Simulation summary

* monoclinic HfO₂ (#14), F(O)–Lu(Hf) complex, charge -1, spin 1/2, on the O site with 3 Hf at a mean 2.08 Å, about C1 symmetry, nucleus: Hf with 6 O at 2.07 to 2.28 Å and 1 F at 2.16 Å, with the most spin: DFT-HSE06 (remark: hardly checked against measurements for such a metal; the orbital term is left out, and may be large; the isotropic part lacks core polarization) isotropic ¹⁷⁷Hf hyperfine coupling a -11.5 MHz, axial ¹⁷⁷Hf hyperfine coupling b (A∥ = a + 2b) 7.35 MHz